{"compound": "KBaI2Br", "space_group": "Pmmm", "system": "at 1.5 GPa, started as P21/m", "method": "r²SCAN", "relative enthalpy ΔH vs. the Pmmm polymorph [meV/atom]": -162.3}